DFT results

At the r2SCAN+rVV10 level, Chevrel-phase Mo3Te4 shows a heat of formation of -0.29 eV per atom.

At the r2SCAN level, Ca7La16BeSn8O48 [P1] shows a cell volume per atom of 14.3 Å³/atom.

At the G0W0 from r2SCAN level, KYO2 [R-3m] shows a computed G₀W₀ gap of 6.55 eV.

At the r2SCAN+rVV10 level, CsTa7Mo6N18 [P-62m] shows a cell volume per atom of 12.5 Å³/atom.

At the r2SCAN+rVV10 level, Cs7BaSiAs7S16 [P1] shows a cell volume per atom of 29.9 Å³/atom.

At the r2SCAN+rVV10 level, K2SnSe2S [C2/m] shows a density of 3.32 g cm⁻³, an energy relative to competing phases of 9 meV atom⁻¹ and an E_coh per atom of 3.36 eV per atom.

According to r2SCAN+rVV10, BaSr3In2O6Cl2 [Cmm2] has a cell volume per atom of 17.6 Å³/atom.

At the r2SCAN level, SrY4Si3O13 [P6_3] shows a density of 4.66 g cm⁻³, an energy relative to competing phases of -7 meV atom⁻¹ and an E_coh per atom of 6.87 eV per atom.

According to PBEsol, the tantalum platinum carbide Ta8Pt2C7 [P-3m1] has a magnetic moment per atom of 0.00 Bohr magnetons per atom.

At the HSE06 level, CuBe2GaTe4 [I-42m] shows a computed minimum vertical gap between the valence and conduction bands of 2.34 eV.

According to r2SCAN+U, Mn2Cr5SbO12 [P-3m1] has a magnetic moment per atom of 0.25 Bohr magnetons per atom.

According to r2SCAN, the (110) surface of NbFe2 intermetallic [Fd-3m] has a surface energy γ of 2.70 J m⁻².